Calculated properties

Task: estimate the r2SCAN+rVV10 result for ordered Cs₀.₈Rb₀.₂Br in Immm.
Answer: second-order elastic constant C11 21.8 GPa, second-order elastic constant C12 3.1 GPa, second-order elastic constant C13 17.2 GPa, second-order elastic constant C22 35.5 GPa, second-order elastic constant C23 3.1 GPa and second-order elastic constant C33 22.4 GPa